Simulation summary

formula & system & method & remark & E_reversed − E_initial (dopants fixed in place) [meV per formula unit] & spontaneous polarisation along c, taken as half the switched charge [μC cm⁻²] \\
\hline
calcium- and silicon-codoped wurtzite AlN, with 16.7% and 16.7% of cation sites occupied, respectively & (0001) film at -3% biaxial strain, one quasi-random Al32Ca8Si8N48 cell, uniform polarization reversal through the layered hexagonal structure & r2SCAN & not checked against measurements & -10.8 & 140.8 \\